{"compound": "triclinic Ag₃Br₂Cl₂", "space_group": "P-1", "system": "(1 1 0) facet, 9.2-Å-thick slab", "method": "vdW-DF2", "surface energy σ [J/m2]": 0.3}
{"compound": "monoclinic IrO₄Y", "space_group": "P2₁/c", "system": "(0 0 1) facet, 7.2-Å-thick slab", "method": "SCAN+rVV10", "remark": "doubtful: it includes the strain energy of another functional's geometry", "surface energy σ [J/m2]": 1.5}
{"compound": "IrCo4Pt", "space_group": "P-3m1", "system": "(10-10) surface, 9.0 Å film", "method": "r2SCAN meta-GGA", "surface energy σ [J/m2]": 2.2}
{"compound": "RhNi3", "space_group": "Pm-3m", "system": "(111) surface, 6.2 Å film", "method": "DFT (PBEsol)", "surface energy σ [J/m2]": 2.2}
{"compound": "ZrBi", "space_group": "P4/nmm", "system": "(001) surface, 18.8 Å film", "method": "DFT-LDA", "remark": "doubtful: it includes the strain energy of another functional's geometry", "surface energy σ [J/m2]": 0.4}
{"compound": "tetragonal CaGe₃", "space_group": "I4/mmm", "system": "(1 0 1) facet, 12.6-Å-thick slab", "method": "vdW-DF3-opt1", "remark": "doubtful: it includes the strain energy of another functional's geometry", "surface energy σ [J/m2]": 0.8}
{"compound": "HoCoGe2", "space_group": "Cmcm", "system": "(001) surface, 4.1 Å film", "method": "PET-OMat-S (machine-learned potential)", "surface energy σ [J/m2]": 1.0}
{"compound": "hexagonal Au₂GaSr", "space_group": "P6₃/mmc", "system": "(11-20) facet, 11.3-Å-thick slab", "method": "MS-PBEl", "remark": "doubtful: it includes the strain energy of another functional's geometry", "surface energy σ [J/m2]": 0.8}
{"compound": "orthorhombic Cd₂Sr", "space_group": "Imma", "system": "(1 1 0) facet, 6.4-Å-thick slab", "method": "MACE-MPA-0 (machine-learned potential)", "surface energy σ [J/m2]": 0.6}
{"compound": "orthorhombic Ni₅Ta", "space_group": "Cmmm", "system": "(1 0 0) facet, 9.0-Å-thick slab", "method": "HSE06 hybrid DFT", "remark": "doubtful: it includes the strain energy of another functional's geometry", "surface energy σ [J/m2]": 2.6}
{"compound": "RuCo3Ni3", "space_group": "R3m", "system": "(11-20) surface, 6.3 Å film", "method": "r2SCAN meta-GGA", "surface energy σ [J/m2]": 2.4}
{"compound": "tetragonal AlRh₄", "space_group": "I4/m", "system": "(1 1 0) facet, 4.2-Å-thick slab", "method": "PET-OMAD-S (machine-learned potential)", "surface energy σ [J/m2]": 2.7}
{"compound": "Mg5VRh6", "space_group": "Cmmm", "system": "(010) surface, 19.4 Å film", "method": "N12", "surface energy σ [J/m2]": 1.6}
{"compound": "trigonal Al₂Y₃Zn", "space_group": "P-3m1", "system": "(10-10) facet, 4.4-Å-thick slab", "method": "LDA (VWN)", "remark": "doubtful: it includes the strain energy of another functional's geometry", "surface energy σ [J/m2]": 1.4}
{"compound": "tetragonal Mg₂Sn₅", "space_group": "P4/mbm", "system": "(1 0 1) facet, 7.7-Å-thick slab", "method": "r2SCAN+D3(BJ)-ATM", "remark": "doubtful: it includes the strain energy of another functional's geometry", "surface energy σ [J/m2]": 0.6}
{"compound": "monoclinic Al₆NiTi", "space_group": "C2/m", "system": "(0 1 0) facet, 3.9-Å-thick slab", "method": "r2SCAN meta-GGA", "remark": "doubtful: it includes the strain energy of another functional's geometry", "surface energy σ [J/m2]": 1.5}
{"compound": "tetragonal CoRuSc₂", "space_group": "P4/mmm", "system": "(1 1 0) facet, 4.4-Å-thick slab", "method": "r2SCAN meta-GGA", "surface energy σ [J/m2]": 1.8}
{"compound": "tetragonal Ga₄TbTi₂", "space_group": "I4/mmm", "system": "(1 0 1) facet, 4.2-Å-thick slab", "method": "r2SCAN meta-GGA", "remark": "doubtful: the reference from which the result counts may be unsound", "surface energy σ [J/m2]": 1.3}
{"compound": "monoclinic LiO₂RbZn", "space_group": "C2/m", "system": "(1 0 0) facet, 14.3-Å-thick slab", "method": "SevenNet-0 (machine-learned potential)", "surface energy σ [J/m2]": 0.4}
{"compound": "Ta4Mo5", "space_group": "I4/mmm", "system": "(110) surface, 13.6 Å film", "method": "PET-MAD-S 1.6 (machine-learned potential)", "surface energy σ [J/m2]": 2.8}
{"compound": "CsInVCl6", "space_group": "P312", "system": "(11-20) surface, 6.5 Å film", "method": "r2SCAN meta-GGA", "remark": "not the ground state", "surface energy σ [J/m2]": 0.2}
{"compound": "rhombohedral Ba₂CuPPd₆", "space_group": "R-3m", "system": "(11-20) facet, 6.8-Å-thick slab", "method": "HSEsol", "remark": "doubtful: it includes the strain energy of another functional's geometry", "surface energy σ [J/m2]": 0.9}
{"compound": "WPt2Ni2", "space_group": "C2/m", "system": "(001) surface, 8.6 Å film", "method": "optB88-vdW", "remark": "doubtful: it includes the strain energy of another functional's geometry", "surface energy σ [J/m2]": 2.5}
{"compound": "AlP", "space_group": "P42/mnm", "system": "(001) surface, 11.7 Å film", "method": "PET-OMat-S (machine-learned potential)", "surface energy σ [J/m2]": 0.8}
{"compound": "Sr2P", "space_group": "Fd-3m", "system": "(001) surface, 12.5 Å film", "method": "MS-B86bl", "remark": "doubtful: it includes the strain energy of another functional's geometry", "surface energy σ [J/m2]": 0.4}
{"compound": "cubic AsPdS", "space_group": "P2₁3", "system": "(0 0 1) facet, 8.9-Å-thick slab", "method": "WC", "remark": "doubtful: it includes the strain energy of another functional's geometry", "surface energy σ [J/m2]": 0.7}
{"compound": "tetragonal AuIn₄Pd", "space_group": "P4/mmm", "system": "(1 0 1) facet, 11.1-Å-thick slab", "method": "DFT (PBEsol)", "surface energy σ [J/m2]": 0.8}
{"compound": "monoclinic AlGa₃SeTe₅", "space_group": "Cm", "system": "(0 1 0) facet, 4.1-Å-thick slab", "method": "r2SCAN meta-GGA", "surface energy σ [J/m2]": 0.3}
{"compound": "rhombohedral MgSe₃TeZn₃", "space_group": "R3m", "system": "(11-20) facet, 4.1-Å-thick slab", "method": "HISS+SOC", "remark": "doubtful: it includes the strain energy of another functional's geometry", "surface energy σ [J/m2]": 0.3}
{"compound": "cubic InPdPtSc", "space_group": "F-43m", "system": "(1 1 0) facet, 4.6-Å-thick slab", "method": "HISS+SOC", "remark": "doubtful: it includes the strain energy of another functional's geometry", "surface energy σ [J/m2]": 1.3}
{"compound": "cubic AsNi₂", "space_group": "Fm-3m", "system": "(1 1 1) facet, 15.6-Å-thick slab", "method": "r2SCAN+rVV10", "surface energy σ [J/m2]": 1.2}
{"compound": "Ca2Ir2GaAl", "space_group": "C2/c", "system": "(001) surface, 4.2 Å film", "method": "r2SCAN meta-GGA", "surface energy σ [J/m2]": 1.1}